Calculated properties

Calculations on Zr on Hf's site in monoclinic HfO2 (P21/c) (charge -1, spin 1/2, about C1 symmetry, nucleus: Hf with 7 O at 2.03 to 2.24 Å, 3.34 Å from the atom with the most spin) with DD-PBE0 on HSE06 geometries (remark: hardly checked against measurements for such a metal; the orbital term is left out, and may be large; the isotropic part lacks core polarization) yield an A_iso(¹⁷⁷Hf) of -7.82 MHz and a ¹⁷⁷Hf dipolar HFC A_dip (A∥ = A_iso + 2A_dip) of 1.39 MHz.